Calculated properties

Formula & Space group & Case & Method & Remark & Result \\
\hline
ZrHf2PbO7 & P2_1/m & - & GGA-PBEsol & - & hole conductivity effective mass (directional harmonic mean) 2.157 m_e \\
Ag2ZnO4 & Fd-3m & on the lattice of Cu2ZnO4 & AM05+U+SOC & doubtful: a missing or small moment may come from starting with too little spin, or none & density of states within about 0.4 eV of the Fermi energy 1.000 states/eV per atom \\
Cs3Ag2I & P4/mmm & - & HSE06 & - & ΔEf -0.51 eV per atom \\
Pd5Mo & P-62m & - & SevenNet-l3i5 (machine-learned potential) & - & lowest zone-center optical phonon frequency (negative if imaginary) 92.72 cm^-1 \\
Zn2HgSe2Te & Cm & - & HSE06 & - & theoretical Eg^dir 1.183 eV \\
FePdOTe & Pmmn & moments aligned ↑↑↓↓ & optB86b-vdW & - & density of states within about 0.4 eV of the Fermi energy 0.878 states/eV per atom; maximum local spin moment 2.846 μB; total energy with respect to the ferromagnetically initialised state 122.6 meV per Fe atom \\
AgGdSe2 & I4_1md & at 6 gigapascals & HSE06 & - & theoretical band-gap energy 0.90 eV \\
Pb3Nb2SnO9 & P-3m1 & - & GGA-PBEsol & without LO-TO splitting & highest-frequency Γ mode without LO–TO splitting 726 cm^-1 \\